Computed values

Formula	Space group	System	Theory	Remark	Result
Ti2CuAl3	R-3m	neutral Cu vacancy, 48-atom cell	r2SCAN meta-GGA	-	average nearest-neighbor outward relaxation at the defect site -0.086 angstrom; maximum atomic displacement in the host lattice 0.109 angstrom
CsTaP2O8	C2/m, monoclinic	neutral native P interstitial, 48-atom simulation cell	DFT-LDA	-	calculated maximum bandgap in the neighbourhood of the Fermi energy 1.328 eV; calculated HOMO-LUMO gap 0.585 eV
BaRh2B2	I4/mmm, tetragonal	neutral H in an interstitial position, 25-atom supercell, referenced to the pure elements	MS-PBEl	doubtful: it includes the strain energy of another functional's geometry	energy of formation -0.52 eV
InGaAsSb	P-4m2, tetragonal	substitutional P impurity at the As site (next to 4 Ga), site fraction 1/8	DFT (PBEsol)	-	substitutional energy 0.06 eV
monoclinic Ga2S3	Cc	Hg substituting for Ga (site 1 of 2), 1 in 16	PET-OMat-S (machine-learned potential)	-	substitutional energy 2.09 eV
Ir2CuZn5	I4/mmm	Rh substituting for Ir, 1 in 8	r²SCAN+D3(BJ)-ATM+SOC	-	DOS near EF (about ±0.4 eV) 0.325 states/eV per atom
In3AlN4	P3m1, trigonal	substitutional Sn impurity at the Al site (site 2 of 2), dopant: Sn, 25%	GAM	doubtful	total magnetization of the cell 0.110 Bohr magnetons; maximum local spin moment 0.031 Bohr magnetons
GaInAs2	Pmc21, orthorhombic	(110) slab, film 3.6 angstroms in thickness	HSE06 hybrid DFT	-	specific surface energy 0.41 J/m2